Computed values

1. amorphous HfO2 with 6.7 OH per nm², trichloro(cyclopentadienyl)hafnium adsorbed on a full inhibitor layer of acetic acid (bound by AcOH + OH* → C2H3O2* + H2O; 6.7 per nm²), less one molecule per cell,, 1.19 nm² cell: transition-state theory on ωB97M-V//r²SCAN+rVV10 (remark: not checked against measurements; one patch of a glass that a learned potential made; with estimated vibrations) Arrhenius Ea for molecular desorption at 250 °C 1.34 eV, log10 of the rate coefficient for molecular desorption in s⁻¹ at 150 °C 2.8, log10 of the rate coefficient for molecular desorption in s⁻¹ at 250 °C 5.9, log10 of the rate coefficient for molecular desorption in s⁻¹ at 350 °C 7.9